Calculated properties

adsorbate-free β-Si$_{3}$N$_{4}$(0001) surface, band of the antisymmetric Si-N stretch of N bonded to Hf and two Si (mixed with the Hf-N stretch of N bonded to Hf and two Si; one mode per cell) at the reacting site after the step Hf(NEtMe)4 → Hf(NEtMe)3* + NEtMe*, 1.5 nm² surface cell by DFT-PBEsol (remark: such values missed their lab check in r2SCAN+rVV10; the product may have lower forms) -> harmonic vibrational wavenumber ν̃ 929 cm-1
amorphous HfO$_{2}$ with 6.7 OH/nm², reaction [C6H5S]* + HfCp(NMe2)3 → NMe2* + [C6H5S]Hf(C5H5)(NMe2)2 (HfCp(NMe2)3 = (cyclopentadienyl)tris(dimethylamido)hafnium) at a full inhibitor layer of benzenethiol (bound by PhSH + OH* → C6H5S* + H2O; 4.2 per nm²), less one molecule per cell,, surface cell area 1.19 nm² by HSE06-D3(BJ)//r2SCAN+rVV10 (remark: not checked against measurements; one patch of a glass that a learned potential made) -> reaction energy to the adsorbed products, relative to the separated reactants -0.62 eV, reaction energy from the separated reactants to the separated products 0.08 eV
gas-phase DEA channel CF$_{3}$CH$_{2}$CH$_{3}$ + e⁻ → CF$_{3}$CH$_{2}$ + CH$_{3}$⁻, parent molecule: 1,1,1-trifluoropropane by ωB97M-V//ωB97X-D3(BJ) (remark: not checked against measurements) -> thermochemical threshold at 0 K 3.95 eV
gaseous La(C5H5)3, from the crystal with space group P21/c, 8 formula units per primitive cell, hypothetical packing copied from the Ho analogue by rev-vdW-DF2 -> permanent dipole moment 0.04 D, average lanthanum–carbon bond length 2.826 Å
amorphous InGaZnO_x (In/Ga/Zn molar ratio 3/1/1), H atom (of a hydroxyl; nearest O at 0.977 and 2.17 Å; its O has In at 2.28 Å (which has 6 O), In at 2.30 Å (6 O), In at 2.31 Å (6 O)) at interstitial H (charge +1; as a hydroxyl; nearest metals In at 2.6 Å, Zn at 2.7 Å, In at 2.7 Å, Ga at 2.7 Å and In at 2.8 Å) by LAK on r2SCAN geometries (remark: such values missed their lab check, which had only other elements; a learned potential made the glass) -> C_Q (e²qQ/h) of ²H 0.264 MHz, quadrupolar asymmetry parameter η$_{Q}$ 0.03
HF-adsorbed GaN(10$\bar{1}$0) (surface density 4.1 HF nm⁻², no preadsorbed species), 0.99 nm² supercell by r2SCAN+rVV10 -> initial-state mean Bader charge of the surface nitrogen atoms that go on to bond 1 added H -1.59 e, mean Bader charge of surface N bonded to 1 added H, after modification -1.50 e, mean d(N–Ga) of intact back bonds, pre-modification, surface N receiving 1 added H 1.858 Å, mean interatomic distance along intact N–Ga back bonds in the modified surface, for surface N binding 1 added H 1.940 Å
dissociation step *CH$_{3}$N(CH)CH$_{2}$ → *CH$_{3}$NCH + *CH$_{2}$ on the (111) facet of Cu by optB88-vdW//rev-vdW-DF2 (remark: the same calculation in rev-vdW-DF2 missed its lab check) -> forward barrier E$_{a}$,fwd, referenced to the adsorbed reactant 1.39 eV
isolated system of one neutral nickel atom and one neutral technetium atom, collision treated classically, repulsive wall only, lowest state found, as a function of relative translational energy by scalar-relativistic PBE0 (remark: not checked against measurements) -> transport cross section at 100 eV 3.71 Å², transport cross section at 300 eV 2.39 Å², transport cross section at 1000 eV 1.37 Å², transport cross section at 3000 eV 0.744 Å²
bare NiSi(010), in the setting Pnma, whose b is the shortest axis, surface Si atom (bonded to 4 Ni and Si, and to N of the adsorbate; level with the adsorbate-free surface's top heavy atom) beside intact adsorbed Co(CO)3(NO), coverage 0.89 per nm² by RPBE ΔSCF on r2SCAN+rVV10 geometries (remark: its lab check passed, but had no case like this; the thin slab distorts; the surface is metastable, as it has a lower form; partly dissociated, with a bond stretched by over 18%; a bond of the surface opens) -> Si 2p3/2 core-level binding energy (CLBE, Fermi-level reference, aligned to one measured peak) 99.61 eV, ΔE$_{B}$(Si 2p3/2) relative to the substrate line -0.07 eV
hydroxylated MgO(111) (13.1 bridging OH/nm²), C atom (in C5H5Mg; bonded to H, 2 C and Mg; one of 5 alike) of the adsorbed product of the step O-H* + MgCp2 → O-Mg(C5H5)* + CpH, adsorption density 1.09 nm⁻² by r2SCAN on r2SCAN+rVV10 geometries (remark: the product may have lower forms) -> C Bader charge (ground state) -0.19 e, Q$_{Bader}$ of C (final state, incl. core-hole charge) -1.28 e, Bader electrons gained by the adsorbate upon core-hole creation (overestimates the charge transfer) 0.09, highest minus lowest initial-state C 1s core-level shift (CLS) among like atoms 0.07 eV
amorphous HfO$_{2}$ layer contacted on both sides by Pt(111), Hf atom (bonded to 7 O at 2.07 to 2.37 Å; 5.5 Å into the amorphous HfO2 from the electrode's outer plane) in a stack by PBEsol ΔSCF on r2SCAN geometries (remark: atoms' shifts narrowly missed their lab check; one small model of the interface; the stack has a lower, rebuilt form; the shift's zero is unsure by a few tenths of an eV; the frozen core made Hf's shifts 21% too large in test molecules) -> ΔBE(Hf 4f) vs. the mean in amorphous HfO$_{2}$ at 3–5.5 Å from the metal 0.20 eV, initial-state contribution to the Hf 4f core-level shift relative to the mean line in the amorphous HfO$_{2}$ at 3 to 5.5 Å from the metal 0.20 eV, final-state screening component of the Hf 4f XPS shift relative to the mean line 3–5.5 Å into the amorphous HfO$_{2}$ from the metal 0.00 eV
gas-phase reaction Ag(OEt) → Ag(OH) + C2H4 by CCSD(T)//ωB97M-V (remark: not checked against measurements) -> one-step enthalpy of the transition state relative to the reactants at 298 K 197.2 kJ/mol
amorphous Ta2O5 with 4.7 OH per nm², reaction O-H* + Ru(acac)2(CO)2 → O-Ru(acac)(CO)2* + Hacac (Ru(acac)2(CO)2 = bis(acetylacetonato)dicarbonylruthenium), 1.27 nm² cell, gas at 10 Pa by transition-state theory on ωB97M-V//r2SCAN+rVV10 (remark: r2SCAN+rVV10 missed its lab check on sticking probabilities; crowded by its periodic images; one patch of a glass that a learned potential made; the saddle may be that of another motion; the slab has a lower form) -> activation energy for reaction out of the adsorbed state from the Arrhenius equation at 250 °C 1.39 eV, common logarithm of the forward reaction rate coefficient (per second, from the adsorbed state) at 250 °C 0.1, log10 of the back-reaction rate constant in s⁻¹ at 250 °C 10.0, log10 of the reaction probability at 250 °C -4.8
gas-phase dissociative electron attachment e⁻ + SiCl3(NEt2) → SiCl3⁻ + NEt2 by r2SCAN-D4//ωB97X-D3(BJ) (remark: not checked against measurements) -> thermochemical threshold at 0 K 1.07 eV
non-crystalline SiO$_{2}$ carrying 4.1 Si-CH$_{3}$ terminations per nm² of surface, surface Si atom (bonded to 2 O and C, and to F of the adsorbate; 0.4 Å below the adsorbate-free surface's top heavy atom) beside reacted XeF2 (split into Xe (with no bond to the surface), CH3F (with CH3 from the slab, with no bond to the surface) and F (on Si)), adsorption density 0.69 nm⁻² by r2SCAN+rVV10 (remark: one small patch, and a learned potential made the glass; other products may be lower) -> bonded Si–O distance 1.63 Å, bonded Si–C distance 1.83 Å, Si–F(ads) bond length 1.59 Å
self-trapped holes (a peroxide at charge +2) in amorphous In-Zn oxide (In:Zn = 2:1), on atoms within a few Å of an O site at the top of the valence band, originally bonded to Zn at 1.88 Å, Zn at 1.90 Å, In at 2.05 Å, Fermi level at the conduction band minimum, against the perfect film by HISS (remark: a learned potential made the glass; not checked against measurements, and a related check on crystals missed; one site in one model) -> energy required to form the defect in charge state +2 3.05 eV
tetragonal Pt$_{2}$Si by DFT-PBEsol (remark: not checked against measurements) -> ρλ along the a axis at constant λ 17.2 ×10⁻¹⁶ Ω m², ρλ along the c axis at constant λ 6.16 ×10⁻¹⁶ Ω m², direction-averaged ρ₀λ product (constant mean free path approximation) 10.8 ×10⁻¹⁶ Ω m²
H-covered Ge(110), reaction H* + H* → H2(g) (recombinative desorption) at two bonded surface atoms (Ge-H and Ge-H), 1.36 nm² cell by transition-state theory on r2SCAN+rVV10 (remark: this method missed its lab check on barriers) -> log10[k(300 °C)/s⁻¹] -7.2, log10[k(400 °C)/s⁻¹] -4.0, log10[k(500 °C)/s⁻¹] -1.7
AlNi (Pm$\bar{3}$m, No. 221), vacancy-mediated Ga diffusion, Ni-site substitutional–vacancy pair, vacancy also on the Ni site by RPBE on r2SCAN geometries (remark: the same calculation in r2SCAN missed its lab check; an upper bound) -> Q at fixed vacancy concentration 2.39 eV
AlCl$_{2}$(ads) → AlCl(ads) + Cl(ads) on Al-terminated Al$_{3}$Ti(110) by harmonic transition-state theory on RPBE//rev-vdW-DF2 -> log10 k$_{fwd}$ (s⁻¹) at 200 °C 9.1, log10 k$_{fwd}$ (s⁻¹) at 300 °C 9.8, log10 k$_{fwd}$ (s⁻¹) at 400 °C 10.2, log10(k$_{rev}$/s⁻¹) at 300 °C, per site at unit coverages 11.8
a-SiC:H with 42 at.% H (modeled as Si$_{40}$C$_{44}$H$_{60}$), reaction Si-H + H2 → Si-H + H2 of one molecule with one Si-H bond, minimum encountered when sampling such bonds by PBE0-D3(BJ) on r2SCAN+rVV10 geometries (remark: barely checked against measurements; the glass is a bond-switching model; probably about 0.2 eV too low, to judge by coupled cluster on molecules) -> E(TS) − E(free molecule) − E(empty glass) 2.28 eV
C (Fd$\bar{3}$m, No. 227), $\mathrm{Al_{C}}$-$\mathrm{V_{C}}$, most stable configuration of each charge state by DFT-HSE06 -> (-/2-) defect level above the top of the valence band 2.87 eV, dε(-1/-2)/dP, referenced to the VBM 1 meV/GPa, pressure coefficient of the (-1/-2) transition level relative to the conduction band, as depth below the CBM 4 meV/GPa
Cl-covered Si(100)-p(2×1) with all dimers doubly occupied (one Cl per dimer Si), O atom (in Cl2MoO2; bonded to Mo, and to Si of the surface) of reacted MoO2Cl2 (turned into Cl3MoO2 (with Cl from the slab, on Si)), adsorption density 0.85 nm⁻² by r2SCAN on r2SCAN+rVV10 geometries (remark: other products may be lower) -> O Bader charge (ground state) -1.29 e
anatase (O$_{2}$Ti), $\mathrm{N_{O}}$, chemical potentials referenced to the elemental phases by rev-vdW-DF2 with HSE06 band edges (remark: not checked against measurements) -> defect formation energy E^f for a mid-gap Fermi level 4.39 eV, energetically most favorable charge state, Fermi level halfway between VBM and CBM 4 e
C$_{2}$H$_{5}$(ads) → CH$_{3}$CH(ads) + H(ads) on Si-terminated tetragonal MoSi$_{2}$(112) by r2SCAN+rVV10//rev-vdW-DF2 (remark: not checked against measurements) -> energy of reaction with all species adsorbed separately 0.39 eV
gas-phase dissociative ionization e⁻ + AlCl2(OEt) → AlCl(OEt)⁺ + Cl + 2 e⁻ by PBE0-D3(BJ)//ωB97X-D3(BJ) (remark: not checked against measurements) -> thermochemical threshold at 0 K 12.13 eV
TiN (100), bare, reaction [C2H3O2]* + Mo(C6H6)2 → [C2H3O2]Mo(C6H6)* + C6H6 at a full inhibitor layer of acetic acid (bound by AcOH → C2H3O2* + ½ H2; 5.6 per nm²), less one molecule per cell,, 10 Pa gas pressure, 1.78 nm² cell by transition-state theory on optB88-vdW//r2SCAN+rVV10 (remark: not checked against measurements; from a constrained structure, not a true saddle; its electronic state is in doubt; with estimated vibrations) -> log10 of the back-reaction rate constant in s⁻¹ at 250 °C -22.4
clean Mo(110), reaction Mo(NMe2)4 → C8H23MoN4* + H* (by C-H scission; Mo(NMe2)4 = tetrakis(dimethylamido)molybdenum) at a full inhibitor layer of acetylacetone (enol) (bound by Hacac → C5H7O2* + ½ H2; 3.3 per nm²), surface cell area 1.54 nm² by r2SCAN+rVV10 (remark: not checked against measurements; an unconfirmed saddle) -> E$_{TS}$ relative to the separated reactants 1.56 eV, activation energy E$_{a}$ referenced to the adsorbed state 2.28 eV, inhibitor-induced shift in transition-state energy (inhibited minus uninhibited surface, each at its best site) 5.50 eV
shorted MIM capacitor with a wurtzite AlN(0001) layer and SrRuO$_{3}$(001) electrodes (SrO termination), film thickness 8 cation planes, cubic perovskite SrRuO$_{3}$ electrodes strained to the film, sharp interfaces, single domain by r2SCAN+rVV10 (remark: not checked against measurements; an electrode reconstructed; carriers spilled into the film in r2SCAN+rVV10, so barriers and fields reflect a pinned band edge, not the interface) -> out-of-plane electric field E$_{film}$ (negative if opposed to the polarization P) -29.2 MV/cm
the reaction Ta(NH3)F3* → Ta(NH2)F3* + H* on N-terminated ε-TaN(10-11) by rev-vdW-DF2 (remark: this method puts whole depositions too far uphill) -> energy of reaction with all species adsorbed separately -1.55 eV
Au (Fm$\bar{3}$m, No. 225), unsupported Ø 1.56 nm nanowire with [100] axial orientation, made, 45-atom repeat unit, axial transport at 300 K by PBEsol on rescaled r2SCAN geometries (remark: not checked against measurements) -> conductance in the ballistic limit (Fermi energy shifted by -0.2 eV) 18.3 G₀, conductance in the ballistic limit (Fermi energy shifted by -0.1 eV) 18.4 G₀, conductance in the ballistic limit (Fermi energy shifted by +0.1 eV) 20.2 G₀, conductance in the ballistic limit (Fermi energy shifted by +0.2 eV) 17.6 G₀
gas-phase reaction InMe2Et → InMeEt + Me by r2SCAN-D4//PBE0-D3(BJ) (remark: not checked against measurements) -> reaction enthalpy for bond cleavage at 298 K 236.4 kJ/mol